DFT results

When ScAlInGaO6 in R3 is calculated with r2SCAN0 (remark: doubtful: it includes the strain energy of another functional's geometry), the ΔH_mix relative to Sc2InGaO6 (R3) and Al2InGaO6 (R3) is 0.404 meV atom⁻¹.